* Ti substituting for Al at the Σ7 (321)[-111] symmetric tilt grain boundary in CsCl-type NiAl, substituting on the most compressed Al site, one solute atom per 0.92 nm²: r2SCAN (remark: not checked against measurements) segregation energy from a substitutional site in bulk NiAl (negative if bound) 0.35 eV